Calculated properties

At the r2SCAN with spin-orbit coupling in second variation level, IrCo in P4/mmm, no. 123 shows a r2SCAN m_orb at the site with the largest local moment of 0.061 Bohr magnetons.
According to r2SCAN with spin-orbit coupling in second variation, MnBi in P4/mmm has a r2SCAN m_orb at the site with the largest local moment of 0.042 Bohr magnetons.
At the r2SCAN with spin-orbit coupling in second variation level, TaFe4P2 in P42/mnm shows a r2SCAN m_orb at the site with the largest local moment of 0.052 Bohr magnetons.
According to r2SCAN with spin-orbit coupling in second variation, cubic spinel cadmium chromite has a r2SCAN m_orb at the site with the largest local moment of -0.026 Bohr magnetons.